First-principles data

## H transfer to the surface, AlH$_{3}$(N(CH$_{3}$)$_{3}$)* → AlH$_{2}$(N(CH$_{3}$)$_{3}$)* + H*, on Ru(0001)
harmonic transition-state theory on RPBE//rev-vdW-DF2 results
remark: it probably has a faster way to split
log10(k$_{1}$/s⁻¹), forward step, T = 200 °C: 12.8
log10(k$_{1}$/s⁻¹), forward step, T = 300 °C: 13.0
log10(k$_{1}$/s⁻¹), forward step, T = 400 °C: 13.1
lg(k$_{rev}$/s⁻¹) at 300 °C, site-normalised, unit coverages: 12.6
log10 of the reactive sticking coefficient at 300 °C: 0.0

## hydroxylated α-cristobalite SiO$_{2}$(101) with 4.9 single silanols per nm², reaction O-SiMe2(NMe2)* + O3 → O-SiMe2(NMeCH2-OOOH)* (oxidant's insertion; following O-H* + SiMe2(NMe2)2 → O-SiMe2(NMe2)* + HNMe2; the grafted Si is bonded to one O of the surface), surface supercell of 1.63 nm²
transition-state theory on r2SCAN+rVV10 results
remark: not checked against measurements; a lower path may exist; one determinant describes ozone poorly; the surface has already gained unpaired spins
log10 of the rate constant in s⁻¹ from the adsorbed state at 100 °C: 11.5
log10 of the rate constant in s⁻¹ from the adsorbed state at 200 °C: 11.6
log10 of the rate constant in s⁻¹ from the adsorbed state at 300 °C: 11.7
log10 of the rate constant in s⁻¹ from the adsorbed state at 400 °C: 11.8

## ScAl$_{7}$N$_{8}$ (Cm, No. 8), beryllium incorporated on the aluminum sublattice, chemically ordered alloy, 2a site, 4 N neighbors, mean bond length 1.91 Å, elemental reservoirs
rev-vdW-DF2 with HSE06 band edges results
remark: not checked against measurements
formation energy with the Fermi level at midgap: 1.72 eV
preferred defect charge q with the electron chemical potential at mid-gap: -1 e

## gas-phase dissociative ionization e⁻ + InMe2Ph → InMePh + CH3⁺ + 2 e⁻
ωB97M-V//ωB97X-D3(BJ) results
remark: not checked against measurements
thermochemical onset at 0 K: 12.52 eV

## bare anatase TiO2(101), ordered monolayer of the sulfonic acid C4H10O3S (R-SO3H → RSO3* + H*, R = butyl, H* on a surface anion), 5.17 molecules per nm², 2 per cell
r2SCAN+rVV10 on rev-vdW-DF2 geometries results
remark: this kind of calculation missed its lab check; such changes were mostly too negative
coating-induced vacuum level shift without band bending: -0.82 eV

## an adatom of W on free-standing monolayer 2H-WSe2
rev-vdW-DF2 results
remark: the same atoms are lower as another defect; not checked against measurements
ΔH$_{f}$(q = 0) vs bcc W: 6.09 eV
E^f(q = 0) at the W-rich limit: 6.09 eV
E^f(q = 0) at the Se-rich limit: 7.57 eV

## gaseous Si(NC4H8), name: (pyrrolidino)silicon
ωB97M-V//ωB97X-D3(BJ) results
remark: not checked against measurements; a ground state's spin is unsure
EA (adiabatic): 0.09 eV
E(neutral) − E(anion) at the anion's equilibrium geometry: 0.32 eV

## gaseous As(NMe2)3, name: tris(dimethylamino)arsine
binary-encounter-Bethe (BEB) theory on Hartree-Fock orbitals with an ωB97M-V threshold results
remark: not checked against measurements
8 eV total electron ionisation (EI) cross-section: 0.0774 Å²
10 eV total electron ionisation (EI) cross-section: 0.706 Å²
12 eV total electron ionisation (EI) cross-section: 1.72 Å²
15 eV total electron ionisation (EI) cross-section: 3.84 Å²
20 eV total electron ionisation (EI) cross-section: 9.33 Å²
30 eV total electron ionisation (EI) cross-section: 17.9 Å²

## 3C-SiC, chromium incorporated on the carbon sublattice
r2SCAN with HSE06 band edges results
remark: less sure for a partly filled d or f shell; this method missed its lab check
(2+/+) thermodynamic transition level above the valence band edge: 0.76 eV
(2+/+) thermodynamic transition level below the conduction band edge: 1.47 eV
(+/0) thermodynamic transition level above the valence band edge: 2.14 eV
(+/0) thermodynamic transition level below the conduction band edge: 0.09 eV
experiment: SiC (4H, P63mc): defect level below the conduction band = 0.18 eV (for Cr, donor); SiC (6H, P63mc): defect level below the conduction band = 0.54 eV (for Cr, donor)

## amorphous Si$_{2}$N$_{2}$O surface terminated with 1.7 NH$_{2}$, 3.4 OH and 3.4 NH groups per nm², reaction O-H* + Si2H6 → O-SiH3* + SiH4, supercell area of 1.18 nm²
optB88-vdW//r2SCAN+rVV10 results
remark: r2SCAN+rVV10 missed its lab check on barriers; its edge-sharing tetrahedra may be unusually reactive; one patch of a glass that a learned potential made; the slab has a lower form
E$_{a}$ from the adsorbed state: 1.69 eV
transition-state energy relative to the separated reactants: 1.12 eV

## reaction dmap* + NH3* → Hdmap* + NH2* on Cu(111), Hdmap: 1-dimethylamino-2-propanol, dmap: 1-dimethylamino-2-propoxide
harmonic transition-state theory on optB88-vdW//rev-vdW-DF2 results
remark: the same calculation in rev-vdW-DF2 missed its lab check on barriers
log10 of the forward reaction rate per site in s⁻¹ at unit coverages and 200 °C: 3.2
log10 of the forward reaction rate per site in s⁻¹ at unit coverages and 300 °C: 4.7
log10 of the forward reaction rate per site in s⁻¹ at unit coverages and 400 °C: 5.8
lg(k$_{rev}$/s⁻¹) at 300 °C, site-normalised, unit coverages: 11.7

## polar Pca2₁ phase of HfO$_{2}$ with 3.12 cat.% Sr and compensating vacancies on 1.56% of O sites, (001) film, -3% biaxial strain, Hf$_{31}$SrO$_{63}$ SQS cell, homogeneous polarization switching with polar and spacer layers interchanged
r2SCAN+rVV10 results
remark: not checked against measurements
energy barrier to polarisation reversal, ΔE$_{b}$: 93.1 meV per formula unit
E$_{reversed}$ − E$_{initial}$ (dopants fixed in place): 32.7 meV per formula unit
spontaneous polarisation along c, taken as half the switched charge: 58.7 μC/cm2

## TiSi$_{2}$ (Fddd, No. 70), unsupported 0.62-nm-thick nanosheet with (010) faces, made, a < b < c, 9 atomic layers thick, both surfaces Si-terminated, cut 0.72 Å above the next Ti plane, T = 300 K, transport along [10-1]
PBEsol on rescaled r2SCAN geometries results
remark: not checked against measurements
ballistic conductance divided by width (G$_{b}$/W): 3.64 G₀/nm
Sharvin conductance per unit area: 0.458 ×10¹⁵ S/m²
ballistic conductance per unit area normalised by its bulk value: 0.782
σ/σ$_{bulk}$ in the constant relaxation time approximation with τ = τ$_{bulk}$: 0.422

## Al$_{3}$Sc (Pm-3m, No. 221), unsupported 1.88-nm-thick nanosheet with (110) faces, made, conduction along [001] at 300 K, 13 layers of atoms, each face ending in aluminum
PBEsol on rescaled r2SCAN geometries results
remark: not checked against measurements
width-normalized ballistic conductance at ΔE$_{F}$ = -0.2 eV: 13.4 G₀/nm
width-normalized ballistic conductance at ΔE$_{F}$ = -0.1 eV: 13.1 G₀/nm
width-normalized ballistic conductance at ΔE$_{F}$ = +0.1 eV: 11.5 G₀/nm
width-normalized ballistic conductance at ΔE$_{F}$ = +0.2 eV: 11.4 G₀/nm

## Rh(111) with adsorbed CH$_{3}$F and no other surface species or termination layer, molecular adsorbate, areal density 1.01 nm⁻²
r2SCAN+rVV10 results
minimum F-Rh distance between adsorbate F and surface Rh: 2.46 angstrom
largest change in C-F bond length on adsorption: 0.023 angstrom
largest change in C-H bond length on adsorption: -0.002 angstrom

## the gas-phase dissociation GeCl(OH)2⁻ → GeCl(OH)⁻ + OH
ωB97M-V//ωB97X-D3(BJ) results
remark: not checked against measurements
ΔE$_{diss}$(0 K): 4.39 eV

## Pt$_{3}$Tl$_{2}$ (P6$_{3}$/mmc, No. 194), geometry optimized at the r²SCAN level
GGA-PBEsol results
⟨v$_{F}$⟩: 5.24 ×10⁵ m/s

## polar Pca2₁ HfO$_{2}$ with cation-site Y and anion-site F fractions of 12.5% and 6.25% respectively, zero stress, single Hf$_{28}$Y$_{4}$O$_{60}$F$_{4}$ SQS cell, homogeneous polarization switching with polar and spacer layers interchanged
r2SCAN+rVV10 results
remark: not checked against measurements; another path to the same state is lower
energy barrier to polarisation reversal, ΔE$_{b}$: 116.2 meV per formula unit

## A-La$_{2}$O$_{3}$, hydrogen–hydrogen complex ($\mathrm{H_{i}}$–$\mathrm{H_{i}}$), charge +2, at a 4-fold site of O, C1 but nearly Cs symmetry, local vibrational mode: the highest of 6, shared by the defect's H and H
PBEsol at r2SCAN's lattice results
harmonic frequency ω: 2924 cm-1

## beta-Ga$_{2}$O$_{3}$ (C2/m, No. 12), iron incorporated on the gallium sublattice, charge 0, spin 5/2, on the Ga site with 6 O at a mean 2.00 Å, about Cs symmetry, nucleus: Ga with 4 O at 1.83 to 1.86 Å, 3.3 Å from the atom with the most spin, mean of 2 alike
HSE results
remark: the isotropic part lacks core polarization
⁶⁹Ga A-tensor eigenvalue of least magnitude: 3.96 MHz
intermediate-magnitude principal value of the ⁶⁹Ga hyperfine tensor: 4.58 MHz
largest-magnitude principal value of the ⁶⁹Ga hyperfine tensor: 6.49 MHz

## Si(111), with one H on each top Si atom, reaction Si-H* + AlMe2(OiPr) → Si-AlMe(OiPr)* + CH4 (ligand exchange on a hydrogen-ended surface), 1.15 nm² cell
r2SCAN+rVV10 results
remark: not checked against measurements
adsorption energy E$_{ads}$ of the reactant (negative = exothermic): -0.49 eV
net energy change from isolated reactants to isolated products: -0.71 eV
reaction energy ΔE from non-interacting reactants to adsorbed products, desorption not included: -0.88 eV
ΔE for desorption of the volatile product: 0.17 eV

## F⁻ formation from gaseous GeFBr$_{2}$ by electron-induced ion-pair dissociation, leaving GeBr$_{2}$⁺
CCSD(T)//ωB97X-D3(BJ) results
remark: not checked against measurements
thermochemical onset at 0 K: 9.59 eV

## β-Si$_{3}$N$_{4}$, aluminum–carbon complex ($\mathrm{Al_{Si}}$–$\mathrm{C_{Si}}$), charge 0, spin 1/2, about C1 symmetry, nucleus: Si with 4 N at 1.71 to 1.75 Å, 3.32 Å from the atom with the most spin
PBEsol on HSE06 geometries results
remark: the isotropic part lacks core polarization
²⁹Si a$_{iso}$: 6.64 MHz
axial spin-dipolar term b of the ²⁹Si A-tensor (A∥ = a$_{iso}$ + 2b): -0.61 MHz

## CuPd (Pm-3m, No. 221), (110) APB, 1/2[1-11] shift, after a sideways translation away from the ideal geometry
PBEsol on r2SCAN geometries results
remark: the same calculation in r2SCAN missed its lab check
fault energy per unit area: 144 mJ/m²

## an O vacancy holding one H in amorphous In-Ga-Zn oxide (In:Ga:Zn = 5:1:6), charge +1, with H bonded to Zn at 1.64 Å, Zn at 1.74 Å, and 2.65 Å from the nearest O
r²SCAN results
remark: a learned potential made the glass; this method's wavenumbers just missed their lab check
highest hydrogen mode frequency, harmonic: 1687 cm-1
QTAIM charge of H: -0.47 e

## elementary step TiF$_{4}$* + AlH$_{2}$* → AlH$_{2}$F* + TiF$_{3}$* on Al-terminated Al$_{3}$Ti(110)
optB88-vdW//rev-vdW-DF2 results
remark: the same calculation in rev-vdW-DF2 missed its lab check; the saddle has no imaginary mode on a rigid slab
barrier height from the separately adsorbed reactants: 0.54 eV

## hydroxylated monoclinic HfO$_{2}$(-111) surface (2.3 terminal OH/nm², 2.3 bridging OH/nm²), N atom (in C10H24MoN3; bonded to C and Mo, and to Hf of the surface) of the adsorbed product of the step O-H* + Mo(NtBu)2(NMe2)2 → O-Mo(NtBu)2(NMe2)* + HNMe2, surface coverage 0.76 nm⁻²
PBEsol ΔSCF on r2SCAN+rVV10 geometries results
remark: not checked against measurements; the product may have lower forms
core-level N 1s binding-energy shift (relative to N bonded to C and Mo in gaseous Mo(NtBu)2(NMe2)2): -0.17 eV

## amorphous oxide of In and Zn in the atomic ratio 1:3, Zn atom (bonded to 4 O at 2.01 to 2.18 Å), undefected host, quenched structure no. 3
LAK on r2SCAN geometries results
remark: such values missed their lab check; a learned potential made the glass
C_Q(⁶⁷Zn): 50.0 MHz

## gas-phase EI fragmentation XeF$_{2}$ + e⁻ → [XeF]⁺ + F + 2e⁻
ωB97M-V//ωB97X-D3(BJ) results
remark: not checked against measurements
thermochemical onset at 0 K: 12.73 eV

## rutile TiO2 with 4 Te for Ti in 8 formula units, one quasi-random cell, stress-free, space group P1
HSE06 on r2SCAN+rVV10 geometries results
remark: not checked against measurements; functionals give different forms of the rutile cell
theoretical bandgap energy: 3.4 eV

## corundum (Al$_{2}$O$_{3}$), selenium incorporated on the oxygen sublattice, overall spin moment 0 μB when the defect charge is +2, 1 μB when it is +1
r²SCAN results
remark: one charge is never the lowest (negative U); a lower electronic state was found; one vibration describes it poorly; such barriers missed their lab check, and real ones can be far lower
electron capture barrier E$_{b}$ (classical, CCD, initial charge state q = +2): 2.09 eV
Marcus electron-capture barrier, q = +2: 1.48 eV
height of the crossing point above the initial-state minimum in the configuration coordinate diagram, hole capture at q = +1: 0.06 eV
Marcus activation energy for hole capture by the defect in charge state +1: 0.07 eV

## Mo(110)-(2×1) with 0.5 ML of O in threefold hollow sites, surface Mo atom (bonded to O and 10 Mo, and to F of the adsorbate; 1.1 Å below the adsorbate-free surface's top heavy atom; one of 4 alike) beside reacted XeF2 (split into Xe (with no bond to the surface) and 2 × F (on Mo)), surface coverage 0.89 nm⁻²
r2SCAN+rVV10 results
remark: other products may be lower
bonded Mo–O distance: 2.05 angstrom
shortest Mo–Mo bond length: 2.54 angstrom
largest bonded Mo–Mo distance: 3.25 angstrom
length of the Mo-F bond to the adsorbed species: 2.36 angstrom